Calculated properties

We ran DFT-HSE06 on Ni on the Li site (Ni_Li) in CuLi2O2 [No. 12] (sublattice concentration 1/12) and found that its calculated E_LUMO − E_HOMO is 0.538 eV, its total magnetization of the cell is 7 μ_B and its largest atomic spin magnetic moment is 1.188 μ_B.